GGA-PBEsol run on corundum-type Ga2O3, Ge-on-O substitution (Ge_O), 1 in 24 finished: ΔE_sub = 7.9 eV
HSE run on Ta4ZnGaC2 (P-6m2), Ge substituting for Ga, 1 in 4 (remark: doubtful) finished: ΔE_sub = 0.3 eV
SOGGA run on ZrPbK2Se4 (P2/m, monoclinic), P-on-Se substitution (P_Se) (6-fold site), 1 in 16 (remark: doubtful: it includes the strain energy of another functional's geometry) finished: ΔE_sub = 1.7 eV
r²SCAN+D4 run on AuSrBa2 (P4/mmm, tetragonal), La-on-Ba substitution (La_Ba), 1 in 16 finished: ΔE_sub = 0.2 eV
HSE run on stannite HgCu2GeS4 (I-42m, tetragonal), Pt-on-Cu substitution (Pt_Cu), 1 in 8 (remark: doubtful: it includes the strain energy of another functional's geometry) finished: ΔE_sub = 2.1 eV
r²SCAN+rVV10 run on chalcopyrite GaAgSe2, Ti-on-Ga substitution (Ti_Ga), 1 in 8 (remark: doubtful: it includes the strain energy of another functional's geometry) finished: ΔE_sub = -0.8 eV
r²SCAN run on Hf2Rh (Fd-3m), Sc substituting for Hf (6-fold site), 1 in 16 finished: ΔE_sub = 0.0 eV
GGA-PBEsol run on ε-Al8Fe5, Ni-on-Al substitution (Ni_Al) (11-fold site), 1 in 16 finished: ΔE_sub = -0.3 eV
BEEF-vdW run on ZrHf2Ba3O9 (P-3m1, trigonal), Nb-on-Hf substitution (Nb_Hf), 1 in 6 (remark: doubtful: it includes the strain energy of another functional's geometry) finished: ΔE_sub = 3.3 eV
HSE run on CuHf4Si (P4/mcc, tetragonal), Zr-on-Hf substitution (Zr_Hf), 1 in 16 finished: ΔE_sub = -0.1 eV
TM run on Nb3S4 (P63/m), Mo substituting for Nb, 1 in 12 (remark: doubtful: it includes the strain energy of another functional's geometry) finished: ΔE_sub = 0.9 eV
SevenNet-l3i5 (machine-learned potential) run on AlNb2C MAX phase, Mo-on-Al substitution (Mo_Al), 1 in 8 finished: ΔE_sub = 1.7 eV
r²SCAN run on Ba2Au4AgZn3 (C222), K substituting for Ba, 1 in 6 finished: ΔE_sub = 1.5 eV
PET-OMat-S (machine-learned potential) run on MoNb2Ta2Se10 (Cm, monoclinic), Sb-on-Se substitution (Sb_Se) (site 8 of 10), 1 in 30 (remark: doubtful: it includes the strain energy of another functional's geometry) finished: ΔE_sub = 1.9 eV
HSE06+D3(BJ) run on stibnite Sb2S3 (Pnma), Na substituting for Sb (3-fold site), 1 in 16 (remark: doubtful: it includes the strain energy of another functional's geometry) finished: ΔE_sub = 0.3 eV
MACE-MPA-0 (machine-learned potential) run on V5Se4 (I4/m, tetragonal), Zr-on-vanadium substitution (Zr_V) (12-fold site), 1 in 15 finished: ΔE_sub = 0.3 eV
optB86b-vdW run on ScYCS (R3m, rhombohedral), Si-on-C substitution (Si_C), 1 in 13 (remark: doubtful: it includes the strain energy of another functional's geometry) finished: ΔE_sub = 1.1 eV
LDA run on In3AgPdIrY3 (P3, trigonal), Mg-on-In substitution (Mg_In), 1 in 9 (remark: doubtful: it includes the strain energy of another functional's geometry) finished: ΔE_sub = 0.4 eV
r²SCAN run on TaB (Cmcm, orthorhombic), Ag-on-Ta substitution (Ag_Ta), 1 in 14 finished: ΔE_sub = 4.5 eV
LDA run on MnS (Cmc21), Sb substituting for S, 1 in 16 (remark: doubtful: it includes the strain energy of another functional's geometry) finished: ΔE_sub = 2.7 eV
GGA-PBEsol run on FeCr3Nb2 (R-3m, rhombohedral), Sc-on-Nb substitution (Sc_Nb), 1 in 8 finished: ΔE_sub = 0.1 eV
GGA-PBEsol run on InAg2MgF7 weberite, Ti-on-In substitution (Ti_In), 1 in 4 (remark: doubtful) finished: ΔE_sub = -3.7 eV
PET-OMAD-S (machine-learned potential) run on MnP-type WP, B-on-P substitution (B_P), 1 in 16 finished: ΔE_sub = 1.1 eV
optB88-vdW run on Ga2In2PSb3 (Amm2, orthorhombic), Si-on-Ga substitution (Si_Ga) (next to 4 Sb), 1 in 8 (remark: doubtful: it includes the strain energy of another functional's geometry) finished: ΔE_sub = 0.8 eV
r²SCAN+SOC run on PdSc2 (Fd-3m, cubic), Hf-on-Sc substitution (Hf_Sc) (14-fold site), 1 in 16 finished: ΔE_sub = 0.4 eV
SOGGA run on Sn3Ge4S3Se4 (Cm, monoclinic), Al-on-Ge substitution (Al_Ge) (site 2 of 4), 1 in 12 (remark: doubtful: it includes the strain energy of another functional's geometry) finished: ΔE_sub = -0.3 eV
WC run on Cu2GeTe3 (Cc, monoclinic), Pb-on-Ge substitution (Pb_Ge), 1 in 6 (remark: doubtful: it includes the strain energy of another functional's geometry) finished: ΔE_sub = 0.2 eV
PET-OMat-S (machine-learned potential) run on Ag2Zn2Sn (P4/mbm), Au substituting for Zn, 1 in 12 finished: ΔE_sub = -0.5 eV
SCAN run on rhombohedral Al4C3 (R-3m, rhombohedral), Li-on-Al substitution (Li_Al) (site 2 of 2), 1 in 16 (remark: doubtful: it includes the strain energy of another functional's geometry) finished: ΔE_sub = 2.1 eV
HSE run on Ag2SrSiTe4 (I222, orthorhombic), Ga-on-Si substitution (Ga_Si), 1 in 4 (remark: doubtful: it includes the strain energy of another functional's geometry) finished: ΔE_sub = -0.6 eV
GGA-PBEsol run on Al3TiSc12 (P4/mmm, tetragonal), Ta-on-Sc substitution (Ta_Sc) (site 1 of 5), 1 in 24 finished: ΔE_sub = 0.3 eV
mBEEF run on Al2InScN4 (P3m1, trigonal), C-on-N substitution (C_N) (site 1 of 8), 1 in 32 (remark: doubtful: it includes the strain energy of another functional's geometry) finished: ΔE_sub = 3.7 eV